With ωB97X-D3(BJ), we obtain for the transition state of the gas-phase ligand exchange MoH2Cp2 + AlCl3 → MoH2CpCl + AlCpCl2 (reaction step 1 of 2 on the singlet potential energy surface) a d(Mo–C) for the bond broken by the reaction of 2.23 Å, a molybdenum-carbon bond order from Mayer analysis for the bond that the reaction breaks of 2.48, a d(Al–Cl) for the bond broken by the reaction of 2.17 Å, an aluminum-chlorine bond order from Mayer analysis for the bond that the reaction breaks of 0.86, a molybdenum–chlorine distance for the bond that the reaction forms of 2.98 Å and a Mayer bond order of the new Mo–Cl bond made by the reaction of 0.31.
With ωB97X-D3(BJ), we obtain for gaseous Mo(C6H6)⁺ (doublet, cation of: (benzene)molybdenum) a Mo–C distance (center to ligand) of 2.161 Å.
Calculations on gaseous MoMeCl2⁻ (quintet, anion of: dichloro(methyl)molybdenum) with ωB97X-D3(BJ) yield a molybdenum–carbon distance of 2.144 Å, a Mo–Cl distance (center to ligand) of 2.422 Å, a min ∠C-Mo-Cl of 100 °, a maximum C-Mo-Cl angle of 102 ° and an angle between two Mo–Cl bonds of 158 °.
Calculations on the transition state of the gas-phase protolysis MoH2Cp2 + HCl → MoH2CpCl + CpH (singlet pathway) with ωB97X-D3(BJ) yield a Mo···C separation in the bond undergoing cleavage of 2.21 Å, a MBO of the breaking Mo–C bond of 2.48, a H···Cl separation in the bond undergoing cleavage of 2.27 Å, a MBO of the breaking H–Cl bond of 0.08, a Mo-Cl distance (forming bond) of 3.34 Å and a Mayer bond order of the forming Mo-Cl bond of 0.27.
With ωB97X-D3(BJ), we obtain for the gas-phase ligand-exchange reaction MoCl4 + Zn(C2H5)2 → Mo(C2H5)Cl3 + Zn(C2H5)Cl an interatomic distance R(Mo-C) of the newly created bond in the first product of 2.06 Å, a Mo–C Mayer bond order in the first product (new bond) of 1.10, a Hirshfeld charge of Mo in the first product of 0.61 e, a newly formed Zn–Cl bond distance in product 2 of 2.11 Å, a Mayer bond order of the new Zn-Cl bond in the second product of 1.02 and a charge on the zinc centre in the second product by Hirshfeld partitioning of 0.50 e.
Calculations on the gas-phase ligand-exchange reaction MoF6 + Al(CH3)3 → Mo(CH3)F5 + Al(CH3)2F with ωB97X-D3(BJ) yield an interatomic distance R(Mo-C) of the newly created bond in the first product of 2.11 Å, a Mo–C Mayer bond order in the first product (new bond) of 1.10, a Hirshfeld charge of Mo in the first product of 1.07 e, a newly formed Al–F bond distance in product 2 of 1.67 Å, a Mayer bond order of the new Al-F bond in the second product of 1.06 and a charge on the aluminum centre in the second product by Hirshfeld partitioning of 0.65 e.
With ωB97X-D3(BJ), we obtain for the gas-phase silylation MoCp(CO)2(NO) + SiH4 → Mo(SiH3)(CO)2(NO) + CpH a length of the first reactant's molybdenum–carbon bond undergoing reaction of 2.34 Å, a Mo–C Mayer bond order in the first reactant (reacting bond) of 1.78, an atomic charge of Mo in the first reactant from Hirshfeld population analysis of 0.36 e, a separation between the H and Si atoms of the second reactant's reacting bond of 1.48 Å and a Mayer bond order in reactant 2 of the H–Si bond involved in the reaction of 0.96.
With ωB97X-D3(BJ), we obtain for an intermediate of the gas-phase silylation Mo(CH2CHCH2)Cp(CO)2 + Si2H6 → Mo(SiH3)Cp(CO)2 + SiH3CH2CHCH2 (singlet, whose only reacting bonds are the old Mo-C and the new Mo-Si, off the path) a d(Mo–C) for the bond broken by the reaction of 2.31 Å, a molybdenum-carbon bond order from Mayer analysis for the bond that the reaction breaks of 0.91, a scissile Si–Si bond distance of 2.84 Å, a breaking Si–Si bond order from Mayer analysis of 0.21, a molybdenum–silicon distance for the bond that the reaction forms of 2.56 Å and a Mayer bond order of the new Mo–Si bond made by the reaction of 0.79.
With ωB97X-D3(BJ), we obtain for the gas-phase protolysis Mo(CH2CHCH2)Cp(CO)2 + HI → MoCpI(CO)2 + CH3CHCH2 a length of the first reactant's molybdenum–carbon bond undergoing reaction of 2.20 Å, a Mo–C Mayer bond order in the first reactant (reacting bond) of 1.98, an atomic charge of Mo in the first reactant from Hirshfeld population analysis of 0.38 e, a separation between the H and I atoms of the second reactant's reacting bond of 1.61 Å and a Mayer bond order in reactant 2 of the H–I bond involved in the reaction of 0.99.
Calculations on gaseous Mo(CO)2(N2)⁻ (doublet, anion of: dicarbonyl(dinitrogen)molybdenum) with ωB97X-D3(BJ) yield a Mo–C distance (center to ligand) of 1.891 Å, a Mo–N distance (center to ligand) of 1.977 Å, an angle between two Mo–C bonds of 83 ° and a θ_C-Mo-N of 89 °.
With ωB97X-D3(BJ), we obtain for the reactant complex of the gas-phase ligand exchange Mo(CH2CHCH2)Cp(CO)2 + Al(CH3)3 → Mo(CH2CHCH2)(CH3)(CO)2 + Al(CH3)2Cp (spin singlet) a d(Mo–C) for the bond broken by the reaction of 2.29 Å, a molybdenum-carbon bond order from Mayer analysis for the bond that the reaction breaks of 2.00, a d(Al–C) for the bond broken by the reaction of 1.98 Å, an aluminum-carbon bond order from Mayer analysis for the bond that the reaction breaks of 1.04, a molybdenum–carbon distance for the bond that the reaction forms of 4.43 Å and a Mayer bond order of the new Mo–C bond made by the reaction of 0.00.
With ωB97X-D3(BJ), we obtain for the gas-phase ligand-exchange reaction MoO2Br2 + Zn(C2H5)2 → MoO2(C2H5)Br + Zn(C2H5)Br an interatomic distance R(Mo-C) of the newly created bond in the first product of 2.09 Å, a Mo–C Mayer bond order in the first product (new bond) of 1.03, a Hirshfeld charge of Mo in the first product of 0.85 e, a newly formed Zn–Br bond distance in product 2 of 2.24 Å, a Mayer bond order of the new Zn-Br bond in the second product of 1.04 and a charge on the zinc centre in the second product by Hirshfeld partitioning of 0.48 e.
Calculations on the reactant complex of the gas-phase protolysis MoH2Cp2 + CH3OH → MoH2(CH3O)Cp + CpH (spin singlet) with ωB97X-D3(BJ) yield a d(Mo–C) for the bond broken by the reaction of 2.23 Å, a molybdenum-carbon bond order from Mayer analysis for the bond that the reaction breaks of 2.46, a d(H–O) for the bond broken by the reaction of 0.97 Å, a hydrogen-oxygen bond order from Mayer analysis for the bond that the reaction breaks of 0.93, a molybdenum–oxygen distance for the bond that the reaction forms of 3.66 Å and a Mayer bond order of the new Mo–O bond made by the reaction of 0.00.
Calculations on the product complex of the gas-phase ligand exchange Mo(CH2CHCH2)Cp(CO)2 + AlH3 → MoHCp(CO)2 + AlH2(CH2CHCH2) (singlet) with ωB97X-D3(BJ) yield a d(Mo–C) for the bond broken by the reaction of 4.05 Å, a molybdenum-carbon bond order from Mayer analysis for the bond that the reaction breaks of 0.00, a d(Al–H) for the bond broken by the reaction of 1.75 Å, an aluminum-hydrogen bond order from Mayer analysis for the bond that the reaction breaks of 0.44, a molybdenum–hydrogen distance for the bond that the reaction forms of 1.78 Å and a Mayer bond order of the new Mo–H bond made by the reaction of 0.48.